* CaTi2S4 [P2/m]: r2SCAN+rVV10 formation energy from the elements -1.84 eV per atom
* Cs2AgNbS4 [Fddd]: r2SCAN+rVV10 formation energy from the elements -1.23 eV per atom
* AgZn2InSe4 [I-4]: DFT (r2SCAN) formation energy from the elements -0.68 eV per atom
* YCoH4 [Cmcm]: DFT (r2SCAN) formation energy from the elements -0.53 eV per atom
* O-phase Ti2NbAl: DFT (r2SCAN) formation energy from the elements -0.30 eV per atom
* SrPd2Si2 [P4/nmm]: DFT (r2SCAN) formation energy from the elements -0.73 eV per atom
* CuNbOCl4 [P1]: r2SCAN+rVV10 formation energy from the elements -1.61 eV per atom
* TlSnAs [P3m1]: DFT (r2SCAN) formation energy from the elements -0.07 eV per atom
* avogadrite (potassium fluoborate) [Pnma]: r2SCAN+rVV10 formation energy from the elements -3.29 eV per atom [measured: formation enthalpy -1887 kJ/mol (single crystal, 298 K, reaction calorimetry)]
* AcTh2 [P-3m1]: DFT (r2SCAN) formation energy from the elements 0.11 eV per atom
* Li2BeSi [R-3m]: DFT-PBEsol formation energy from the elements -0.16 eV per atom
* LaPd2Si2 [I4/mmm]: r2SCAN+rVV10 formation energy from the elements -0.97 eV per atom